SnHf6Ge7 [C2/m, no. 12] by DFT (r2SCAN) (remark: doubtful: it includes the strain energy of another functional's geometry) -> formation energy -0.27 eV/atom
Cu3In2GaSe6 [P-4m2, no. 115], +1% (001) biaxial strain, out-of-plane dimension fixed by PBE0 -> theoretical band gap 1.36 eV
MoSiC2 [P3m1, no. 156], (10-10) in-plane biaxial strain of +3% by DFT-PBEsol (remark: doubtful: the average over energy may be far from the value at the Fermi level itself, and can even change the other way) -> density of states within about 0.2 eV of the Fermi level 0.309 states/eV per atom
SiPb [P63mc, no. 186] by DFT-PBEsol -> volume 30.9 Å³/atom
mercury thioindate [P-42m, no. 111] by DFT-PBE -> formation energy -0.45 eV/atom
Ta2Nb2CrWN6 [P-6, no. 174] by DFT (LDA) (remark: doubtful: it includes the strain energy of another functional's geometry) -> formation energy -1.10 eV/atom
silicon(IV) oxide [Fd-3m, no. 227], under uniaxial strain of +2.4% in the [111] direction, other dimensions fixed by PET-OMAD-S+D3(BJ) (machine-learned potential) -> lowest optical phonon at the zone centre (negative if imaginary) -65.84 cm⁻¹
CoCu3 [P-6m2, no. 187] by rSCAN -> net magnetic moment 0.46 μB/atom